When SrPdO3 (Cmcm) is calculated with r2SCAN+rVV10, the degree of elongation of the equilibrium particle shape is 1.09, the flatness of the minimum-surface-energy crystal shape is 1.03, the relative area of the most exposed facet family in the Wulff construction is 46 %, the weighted surface energy of the Wulff shape is 1.48 J m-2, the formation energy E_f of 5 nm NPs is -1.525 eV atom⁻¹ and the particle sphericity from the Wulff construction is 0.92.
We ran DFT-r2SCAN on Ca1 N4 (Cmmm, No. 65) and found that its maximum local magnetic moment is 0.14 μB, its J_s is 0.00 T, its unsigned degree of spin polarisation at E_F is 0.00 % and its E(lowest non-FM order) − E(FM) is -14 meV per magnetic atom.
We ran DFT-r2SCAN on the N2 Nb1 Re2(10-10) surface (P6_3/mmc, No. 194) and found that its surface formation energy is 2.80 J m-2.
We ran r2SCAN+rVV10 on Ga1 Li1 Ru1 Sn1 (F-43m, No. 216) and found that its bulk modulus B_0 is 119 GPa.
When Ag53 Au6 Ir1 Zn20 (R3m, No. 160) is calculated with DFT-r2SCAN, the D_calc is 10.57 g/cm3, the E_compound − E_competing phases is 53 meV per atom, the cohesive energy per atom is 2.63 eV atom⁻¹ and the density of states at the Fermi energy is 0.32 per eV per atom.
When K2 Se14 Zn13 (P-4m2, No. 115) is calculated with DFT-HSE06, the calculated minimum direct energy gap is 2.24 eV.
When Fe3 Ga1 Ge2 (P6/mmm, No. 191) is calculated with DFT-r2SCAN, the ΔE_f is -0.08 eV atom⁻¹.
When Br4 Cs1 H4 P1 Zn1 (P2_1/c, No. 14) is calculated with DFT-r2SCAN, the ΔE_f is -0.81 eV atom⁻¹.
When Ga3 Pt2 (P-3m1, No. 164) is calculated with DFT-r2SCAN, the D_calc is 12.12 g/cm3, the E_compound − E_competing phases is 62 meV per atom, the cohesive energy per atom is 4.58 eV atom⁻¹ and the density of states at the Fermi energy is 0.29 per eV per atom.
We ran r2SCAN+rVV10 on Hg1 P2 Si8 Zn2 (P-3m1, No. 164) and found that its ΔE_f is -0.06 eV atom⁻¹.
We ran DFT-r2SCAN on Hf4 O5 (I4/m, No. 87) and found that its volume per atom is 12.2 Å3/atom.
We ran r2SCAN+rVV10 on Ag1 As2 In3 Te2 (P-4m2, No. 115) and found that its degree of elongation of the equilibrium particle shape is 1, its flatness of the minimum-surface-energy crystal shape is 1.72, its relative area of the most exposed facet family in the Wulff construction is 37 %, its weighted surface energy of the Wulff shape is 0.48 J m-2, its formation energy E_f of 5 nm NPs is -0.208 eV atom⁻¹ and its particle sphericity from the Wulff construction is 0.88.
We ran DFT-r2SCAN on the B2 Lu1 Rh2(116) surface (I4/mmm, No. 139) and found that its surface formation energy is 1.87 J m-2.
We ran DFT-r2SCAN on Ac2 O2 Po1 (I4/mmm, No. 139) and found that its bulk modulus B_0 is 63 GPa.
We ran DFT-r2SCAN on Ni3RhSe8 (R-3) and found that its volume per atom is 18.2 Å3/atom.
We ran DFT-r2SCAN on Hf4 O10 Te1 (P-1, No. 2) and found that its weighted surface energy of the Wulff shape is 0.85 J m-2, its relative area of the most exposed facet family in the Wulff construction is 43 %, its flatness of the minimum-surface-energy crystal shape is 1.92, its degree of elongation of the equilibrium particle shape is 1.3, its particle sphericity from the Wulff construction is 0.81 and its formation energy E_f of 5 nm NPs is -3.107 eV atom⁻¹.
We ran DFT-r2SCAN on the Ca8 Ge1 Hf3 O16(110) surface (P2_1/m, No. 11) and found that its surface formation energy is 1.06 J m-2.
We ran DFT-HSE06 on Ge1 Hg2 P4 Si1 (I-4, No. 82) and found that its calculated minimum direct energy gap is 1.42 eV and its bandgap calculated with spin–orbit coupling (SOC) is 1.41 eV.
When Hf1 Mo3 O8 (P3m1, No. 156) is calculated with DFT-HSE06, the calculated minimum direct energy gap is 2.09 eV, the bandgap calculated with spin–orbit coupling (SOC) is 1.95 eV and the D_calc is 7.23 g/cm3.
We ran DFT-r2SCAN on the Ba3 O5 Ti1(100) surface (I4/mcm, No. 140) and found that its ionization potential is 2.60 eV.
When Ba4 Ge19 Zn4 (I-43m, No. 217) is calculated with DFT-r2SCAN, the ΔE_f is -0.31 eV atom⁻¹.
When C9 La1 (P6/mmm, No. 191) is calculated with r2SCAN+rVV10, the volume per atom is 11.3 Å3/atom.
When Au1 Pd12 Sb3 (P4/mmm, No. 123) is calculated with DFT-r2SCAN, the bulk modulus B_0 is 161 GPa.
When Tl4Al2SiTe2S5 (P-1) is calculated with r2SCAN+rVV10, the shear modulus G is 11 GPa and the Young's modulus (Y) is 28 GPa.
When C6 N22 Si6 Zr21 (P-3m1, No. 164) is calculated with DFT-PBEsol, the volume per atom is 11.5 Å3/atom.
We ran DFT-HSE06 on Be2SnGe2As2Te (P-4m2) and found that its calculated minimum direct energy gap is 0.59 eV.
When the Ge2 Ir1 Ni1(001) surface (Pmn2_1, No. 31) is calculated with RPBE, the RPBE-calculated hydrogen adsorption energy ΔE_H* is -0.26 eV.
We ran r2SCAN+rVV10 on As2 O3 (P2_1, No. 4) and found that its D_calc is 4.12 g/cm3, its E_compound − E_competing phases is 11 meV per atom and its cohesive energy per atom is 4.22 eV atom⁻¹. Experimentally, As2 O3 (arsenolite, Fd-3m) has a density of 3.865 g/cm³ (X-ray density). Experimentally, As2 O3 (phase not stated) has a cohesive energy of 4.16 eV per atom (heats of formation).
When Al1 Lu1 O6 Y2 (P2_1/c, No. 14) is calculated with DFT-r2SCAN, the shear modulus G is 90 GPa and the Young's modulus (Y) is 234 GPa.
When RbNbO3 (Pm-3m) is calculated with DFT-r2SCAN, the D_calc is 5.70 g/cm3, the E_compound − E_competing phases is 52 meV per atom and the cohesive energy per atom is 5.82 eV atom⁻¹.
When Mg1 Ni1 O2 (R-3m, No. 166) is calculated with DFT-HSE06, the net spin moment is 0.00 Bohr magnetons per atom.
When Mg10Hg2B18O39 (Cm) is calculated with DFT-r2SCAN, the Young's modulus (Y) is 218 GPa.